First-principles data

Compound; Symmetry; Functional; Result
Sc2AgZn; Fm-3m, #225; r2SCAN; "unscreened Drude plasma frequency ħω_p 5.16 eV; ħω of the lowest plasmon 12.42 eV; localized surface plasmon resonance quality factor −ε_1/ε_2 at 633 nm 0.01; solar absorptance at zero transmittance 47 %; T_lum (film thickness 10 nm) 40 %; mean interband ε″ (800–2500 nm) 9.6"
Pt8In2Sb; P4/mmm, #123; r2SCAN; "unscreened Drude plasma frequency ħω_p 3.28 eV; lowest principal unscreened plasma frequency 3.19 eV; ħω of the lowest plasmon 22.40 eV; localized surface plasmon resonance quality factor −ε_1/ε_2 at 633 nm 0.32; solar absorptance at zero transmittance 35 %; T_lum (film thickness 10 nm) 15 %"
Ca3Ag4Ga2; C2/m, #12; r2SCAN; "unscreened Drude plasma frequency ħω_p 3.50 eV; lowest principal unscreened plasma frequency 2.66 eV; ħω of the lowest plasmon 10.79 eV; localized surface plasmon resonance quality factor −ε_1/ε_2 at 633 nm 0.66; solar absorptance at zero transmittance 31 %; T_lum (film thickness 10 nm) 29 %"
Co2Te3Se; C2/m, #12; r2SCAN+rVV10; "unscreened Drude plasma frequency ħω_p 3.88 eV; lowest principal unscreened plasma frequency 2.73 eV; ħω of the lowest plasmon 19.45 eV; solar absorptance at zero transmittance 45 %; T_lum (film thickness 10 nm) 24 %; width of the hyperbolic region 0.00 eV"
La4MgGa2; R-3m, #166; r2SCAN; "unscreened Drude plasma frequency ħω_p 2.66 eV; ħω of the lowest plasmon 11.41 eV; solar absorptance at zero transmittance 42 %; T_lum (film thickness 10 nm) 21 %; width of the hyperbolic region 0.00 eV; mean interband ε″ (800–2500 nm) 34"
SrMg2Zn9; R-3m, #166; r2SCAN; "unscreened Drude plasma frequency ħω_p 4.98 eV; lowest principal unscreened plasma frequency 4.83 eV; ħω of the lowest plasmon 11.66 eV; localized surface plasmon resonance quality factor −ε_1/ε_2 at 633 nm 0.35; solar absorptance at zero transmittance 27 %; T_lum (film thickness 10 nm) 11 %"
CaPdZnGa; R3m, #160; r2SCAN; "unscreened Drude plasma frequency ħω_p 5.69 eV; lowest principal unscreened plasma frequency 3.16 eV; ħω of the lowest plasmon 12.16 eV; localized surface plasmon resonance quality factor −ε_1/ε_2 at 633 nm 1.3; solar absorptance at zero transmittance 32 %; T_lum (film thickness 10 nm) 51 %"
V3WCr2; P4/mmm, #123; r2SCAN; "unscreened Drude plasma frequency ħω_p 5.30 eV; lowest principal unscreened plasma frequency 3.33 eV; ħω of the lowest plasmon 11.72 eV; solar absorptance at zero transmittance 39 %; T_lum (film thickness 10 nm) 14 %; width of the hyperbolic region 0.00 eV"
Y3Pd4Al7; C2/m; r2SCAN; "unscreened Drude plasma frequency ħω_p 3.56 eV; lowest principal unscreened plasma frequency 2.35 eV; ħω of the lowest plasmon 14.99 eV; localized surface plasmon resonance quality factor −ε_1/ε_2 at 633 nm 0.49; solar absorptance at zero transmittance 36 %; T_lum (film thickness 10 nm) 28 %"
YZr4Zn5; P4/mmm, #123; r2SCAN; "unscreened Drude plasma frequency ħω_p 2.20 eV; lowest principal unscreened plasma frequency 1.50 eV; ħω of the lowest plasmon 14.68 eV; solar absorptance at zero transmittance 46 %; T_lum (film thickness 10 nm) 19 %; width of the hyperbolic region 0.00 eV"
La4AuIn; P21/m, #11; r2SCAN; "unscreened Drude plasma frequency ħω_p 2.13 eV; lowest principal unscreened plasma frequency 2.00 eV; ħω of the lowest plasmon 11.41 eV; localized surface plasmon resonance quality factor −ε_1/ε_2 at 633 nm 0.39; solar absorptance at zero transmittance 37 %; T_lum (film thickness 10 nm) 25 %"
Ag2Au3In; Pmmn, #59; r2SCAN; "unscreened Drude plasma frequency ħω_p 7.13 eV; lowest principal unscreened plasma frequency 6.03 eV; localized surface plasmon resonance quality factor −ε_1/ε_2 at 633 nm 2.7; solar absorptance at zero transmittance 18 %; T_lum (film thickness 10 nm) 43 %; width of the hyperbolic region 0.00 eV"
Mg4Ga; Imma, #74; r2SCAN; "unscreened Drude plasma frequency ħω_p 6.33 eV; lowest principal unscreened plasma frequency 5.98 eV; ħω of the lowest plasmon 11.82 eV; localized surface plasmon resonance quality factor −ε_1/ε_2 at 633 nm 1.5; solar absorptance at zero transmittance 16 %; T_lum (film thickness 10 nm) 15 %"
Ta8VGa2; C2/m, #12; r2SCAN; "unscreened Drude plasma frequency ħω_p 2.80 eV; lowest principal unscreened plasma frequency 2.60 eV; ħω of the lowest plasmon 20.86 eV; solar absorptance at zero transmittance 40 %; T_lum (film thickness 10 nm) 19 %; width of the hyperbolic region 0.00 eV"
CuTi2S4; R-3m; r2SCAN; "unscreened Drude plasma frequency ħω_p 1.36 eV; lowest principal unscreened plasma frequency 1.22 eV; ħω of the lowest plasmon 21.42 eV; solar absorptance at zero transmittance 62 %; T_lum (film thickness 10 nm) 37 %; width of the hyperbolic region 0.00 eV"
Y5RuRh2; Pbam, #55; r2SCAN; "unscreened Drude plasma frequency ħω_p 2.36 eV; lowest principal unscreened plasma frequency 2.27 eV; ħω of the lowest plasmon 10.74 eV; solar absorptance at zero transmittance 44 %; T_lum (film thickness 10 nm) 21 %; width of the hyperbolic region 0.00 eV"
TaNb2Ru; P4/mmm; r2SCAN; "unscreened Drude plasma frequency ħω_p 5.81 eV; lowest principal unscreened plasma frequency 5.61 eV; ħω of the lowest plasmon 14.10 eV; localized surface plasmon resonance quality factor −ε_1/ε_2 at 633 nm 0.20; solar absorptance at zero transmittance 31 %; T_lum (film thickness 10 nm) 11 %"
Pd2Au7; P-31m; r2SCAN; "unscreened Drude plasma frequency ħω_p 7.43 eV; localized surface plasmon resonance quality factor −ε_1/ε_2 at 633 nm 0.75; solar absorptance at zero transmittance 30 %; T_lum (film thickness 10 nm) 34 %; width of the hyperbolic region 0.00 eV; mean interband ε″ (800–2500 nm) 17"
Ba3Pd2Bi7; Cmmm, #65; r2SCAN+rVV10; "unscreened Drude plasma frequency ħω_p 3.62 eV; lowest principal unscreened plasma frequency 1.74 eV; ħω of the lowest plasmon 10.45 eV; localized surface plasmon resonance quality factor −ε_1/ε_2 at 633 nm 0.23; solar absorptance at zero transmittance 40 %; T_lum (film thickness 10 nm) 28 %"
CaLa2Pt2; P4/mbm, #127; r2SCAN; "unscreened Drude plasma frequency ħω_p 3.05 eV; ħω of the lowest plasmon 10.90 eV; localized surface plasmon resonance quality factor −ε_1/ε_2 at 633 nm 0.50; solar absorptance at zero transmittance 44 %; T_lum (film thickness 10 nm) 43 %; width of the hyperbolic region 0.00 eV"
Ti3GaO; Cmcm; r2SCAN; "unscreened Drude plasma frequency ħω_p 3.27 eV; lowest principal unscreened plasma frequency 2.01 eV; ħω of the lowest plasmon 17.17 eV; solar absorptance at zero transmittance 44 %; T_lum (film thickness 10 nm) 24 %; width of the hyperbolic region 0.00 eV"
Ti4Fe; I4/mmm, #139; r2SCAN; "unscreened Drude plasma frequency ħω_p 3.38 eV; lowest principal unscreened plasma frequency 2.33 eV; ħω of the lowest plasmon 9.37 eV; solar absorptance at zero transmittance 42 %; T_lum (film thickness 10 nm) 18 %; width of the hyperbolic region 0.00 eV"
Sc3CuGe3; C2/m, #12; r2SCAN; "unscreened Drude plasma frequency ħω_p 2.07 eV; lowest principal unscreened plasma frequency 1.73 eV; ħω of the lowest plasmon 15.98 eV; solar absorptance at zero transmittance 49 %; T_lum (film thickness 10 nm) 26 %; width of the hyperbolic region 0.00 eV"
TiWB; Fmmm, #69; r2SCAN; "unscreened Drude plasma frequency ħω_p 4.30 eV; lowest principal unscreened plasma frequency 3.32 eV; ħω of the lowest plasmon 22.91 eV; solar absorptance at zero transmittance 44 %; T_lum (film thickness 10 nm) 18 %; width of the hyperbolic region 0.00 eV"